Calculated properties

- monoclinic C2H6Hg (space group P21/c), +2.25% shear strain between [001] and [010]: r2SCAN+D3(BJ) electron effective mass 0.78 m_e
- Sr2SnO4 (space group P21/c), +1.6% uniaxial strain along [010]: optB88-vdW electron effective mass 0.40 m_e
- C4F6 (space group R-3m), at 4.5 GPa: TASK (remark: doubtful) electron effective mass 4.07 m_e
- rhombohedral Ag3 Bi1 K1 Rb2 Sb1 (space group R3m): DFT-HSE06 (remark: doubtful) electron effective mass 0.21 m_e
- monoclinic Li2 Mg1 Na2 Te4 Zn1 (space group Cm), +2.4% uniaxial strain along [010]: DFT-r2SCAN electron effective mass 0.20 m_e
- cubic Co1 Si1 V1 (space group F-43m): DFT (LDA) electron effective mass 0.31 m_e
- trigonal Al2 In2 S1 Te3 (space group P3m1), +2% biaxial strain in the (0001) plane: DFT (LDA) electron effective mass 0.15 m_e
- rhombohedral Bi1 Cs1 S1 Se1 (space group R3m), -0.8% biaxial strain in the (0001) plane: DFT-HSE06 electron effective mass 0.22 m_e
- trigonal Hg3 Mg2 S6 Zn1 (space group P3m1), at 1 GPa: AM05 electron effective mass 0.11 m_e
- rhombohedral I2 K1 Tl1 (space group R-3m): N12 electron effective mass 0.42 m_e
- CsCdCoH6 (space group P312), at 6 GPa: MN12-L (remark: doubtful) electron effective mass 1.16 m_e
- monoclinic Mg1 Pb2 Se4 Zn1 (space group Pm): WC electron effective mass 0.59 m_e
- trigonal silicon carbide (space group P3m1), +2% uniaxial strain along [1-100], other dimensions held: DFT-PBEsol electron effective mass 0.35 m_e [measured: unstrained SiC (α, wurtzite, P63mc): electron mass = 0.6 m_e]
- tetragonal Ge1 O3 Ti1 (space group P4mm), at 8 GPa: DFT-PBEsol (remark: doubtful) electron effective mass 0.95 m_e
- trigonal As1 Br1 Te1 (space group P3m1), on the lattice of TeAsI: TASK electron effective mass 0.28 m_e
- monoclinic zinc tungstate, +2% biaxial strain in the (010) plane, other dimensions held: DFT-PBEsol electron effective mass 1.53 m_e
- SnTeS4 (space group P2/m), +1.5% shear strain between [100] and [010]: N12 electron effective mass 0.51 m_e
- orthorhombic Li1 O4 Sc1 Zn2 (space group Ama2): DFT-PBEsol electron effective mass 0.42 m_e
- Li2O (space group Pnma): DFT-r2SCAN (remark: doubtful: the differences between the cells may be largely numerical noise or rounding) electron effective mass 0.83 m_e
- Li2CdSTe (space group P3m1), +1.5% biaxial strain in the (0001) plane: r2SCAN+SOC electron effective mass 0.19 m_e
- orthorhombic Pb3 Se2 Te2 Zn1 (space group Pmm2): DFT-PBEsol (remark: doubtful: the gap is so narrow that the bands may be inverted) electron effective mass 0.17 m_e
- tetragonal Pb2 Sn1 Sr1 Te4 (space group P4/mmm): DFT-r2SCAN electron effective mass 0.15 m_e
- C26H8Br2F14N2O4 (space group P-1): r2SCAN+rVV10 (remark: doubtful) electron effective mass 2.18 m_e
- hexagonal B1 Ga1 N2 (space group P-6m2), at 4 GPa: r2SCAN+D4 electron effective mass 0.44 m_e
- trigonal As4 Ga5 In1 P2 (space group P3m1): DFT-r2SCAN electron effective mass 0.18 m_e
- orthorhombic Cd1 O4 Pb2 Zn1 (space group Imm2): DFT-HSE06 (remark: doubtful: it relaxed to a cell whose proportions differ from the given one's by over 8%) electron effective mass 0.38 m_e
- cubic ordered Cs0.75Rb0.25Cl (space group Im-3m): DFT-PBEsol electron effective mass 0.38 m_e
- orthorhombic Ge1 O1 Sr3 (space group Pnma), +1.5% biaxial strain in the (001) plane: DFT-r2SCAN electron effective mass 0.21 m_e
- monoclinic Ag2 Hg1 O1 Si1 Te3 (space group Cm): MVS electron effective mass 0.21 m_e
- karrooite (magnesium dititanate), +1.6% biaxial strain in the (010) plane: GFN1-xTB (tight binding) (remark: doubtful) electron effective mass 2.36 m_e
- Ga2Te5 (space group I4/m): DFT (LDA) electron effective mass 0.18 m_e
- β-tin monosulfide, +2% biaxial strain in the (010) plane: DFT-r2SCAN electron effective mass 0.24 m_e [measured: unstrained SnS (Pnma): electron mass = 0.45 m_e (density-of-states, approximate)]